Computed values

| crystal | system | method | remark | result |
|---|---|---|---|---|
| Ge(100)-(2×1):OH,H with one OH and one H per dimer and the OH groups aligned along one side of the row | reaction O-H* + InMe3 → O-InMe2* + CH4 (first ligand exchange), surface cell area 1.28 nm² | r2SCAN+rVV10 | - | formed In-O bond length in the final state (FS) 2.09 Å |
| α-cristobalite SiO2(101) surface with 4.9 single silanol groups/nm² | reaction Y-O-H* + InMe3 → Y-O-InMe2* + CH4 (next cycle's ligand exchange; following O-H* + YCp3 → O-Y(C5H5)2* + CpH and then O-Y(C5H5)2* + H2O → O-Y(C5H5)(OH)* + CpH and then O-Y(C5H5)(OH)* + H2O → O-Y(OH)2* + CpH; the grafted Y is bonded to three O and one OH of the surface), 1.63 nm² surface cell | r2SCAN+rVV10 | a surface group had already gained or lost an atom, unlike in the equation; the reference surface relaxed to a lower form; the starting fragment isn't quite the equation's | equilibrium length of the product's newly created In-O bond 2.06 Å |
| hydroxylated wurtzite ZnO(0001) surface with a bridging OH density of 5.6 nm⁻² | reaction O-InEt2* + H2O → O-InEt(OH)* + C2H6 (co-reactant's ligand exchange; following O-H* + InEt3 → O-InEt2* + C2H6; the grafted In is bonded to one O and one OH of the surface), surface cell area 1.08 nm² | r2SCAN+rVV10 | the polar slab has an unscreened field | formed In-O bond length in the final state (FS) 2.10 Å; formed H-O bond length in the final state (FS) 0.97 Å |